First-principles data

Within optB88-vdW//rev-vdW-DF2, the reaction Ru(Me-amd)* + O* → Ru(CH3NC(CH2)NCH3)* + OH* on Ru(10-11) (Me-amd: N,N'-dimethylacetamidinate) (remark: this method puts whole depositions too far uphill) is found to have a reaction energy at infinite separation of the adsorbed species of 0.24 eV. the reaction SiHCl3* → SiCl3* + H* on Mo(321) was studied in optB88-vdW//rev-vdW-DF2 (remark: not checked against measurements), where its reaction energy at infinite separation of the adsorbed species equals -1.26 eV. the reaction Al(Me-amd)Cl2* → Al(Me-amd)Cl* + Cl* on Al-terminated RuAl(100) (Me-amd: N,N'-dimethylacetamidinate) was studied in optB88-vdW//rev-vdW-DF2 (remark: this method puts whole depositions too far uphill), where its reaction energy at infinite separation of the adsorbed species equals 0.22 eV. Within HSE06-D3(BJ)//r²SCAN+rVV10 with a ωB97M-V cluster correction, the reaction O-SiHCl2* + NH2 → O-SiCl2* + NH3 (hydrogen abstraction by a radical; following O-H* + SiHCl3 → O-SiHCl2* + HCl; the grafted Si is bonded to one O of the surface) on α-cristobalite SiO2(101) with 4.9 single silanols per nm² (1.63 nm² cell) (remark: not checked against measurements) is found to have an energy of reaction ΔEr (reactants and products both separated) of -0.70 eV, a reaction energy from isolated reactants to adsorbed products (before desorption) of -0.77 eV and a ΔE_des (gaseous product) of 0.07 eV. the elementary step MoO(OH)Cl2* + * → MoOCl2* + OH* on tetragonal MoSi2(112) with Si termination was studied in r²SCAN+rVV10//rev-vdW-DF2 (remark: this method puts whole depositions too far uphill), where its reaction energy at infinite separation of the adsorbed species equals -0.67 eV. The reaction GeH3* + H* → GeH2* + H2(g) (elimination from an adsorbed fragment; the group's H leaves with the other site's H) at two bonded surface atoms (Ge-GeH3 and Ge-H) on hydrogen-passivated silicon (110) surface outside the reaction site (cell cross-section 1.25 nm² parallel to the surface) was studied in rev-vdW-DF2//r²SCAN+rVV10 (remark: not checked against measurements; the path's product lies well above the lowest), where its reaction energy with products at infinite separation equals 1.45 eV, its energy of reaction to the adsorbed products (desorption not included) equals 1.39 eV and its energy required to desorb the gaseous product equals 0.06 eV. The reaction O-H* + Hf(NEtMe)4 → O-Hf(NEtMe)3* + HNEtMe (Hf(NEtMe)4 = tetrakis(ethylmethylamido)hafnium) at a full inhibitor layer of butanethiol (bound by BuSH + OH* → C4H9S* + H2O; 3.3 per nm²) on amorphous HfO2 with 6.7 OH per nm² (1.19 nm² cell) was studied in r²SCAN+rVV10 (remark: not checked against measurements; a surface atom is drawn up, over an unknown barrier; one patch of a glass that a learned potential made; the separated products may be too high), where its reaction energy including product desorption, relative to the separated reactants equals -0.33 eV. Within HSE06-D3(BJ)//r²SCAN+rVV10, the reaction OH* + BuPO3H2 → O2P(OH)Bu* + H2O (BuPO3H2 = butylphosphonic acid) on wurtzite-type CoO(0001) surface with a bridging OH coverage of 5.7 nm⁻² (model of the native oxide of Co) (cell footprint 1.40 nm²) (remark: not checked against measurements) is found to have an energy change of reaction from isolated reactants to adsorbed products of -2.76 eV, a reaction energy including product desorption, relative to the separated reactants of -1.47 eV and an energy of desorption of the volatile product of 1.29 eV.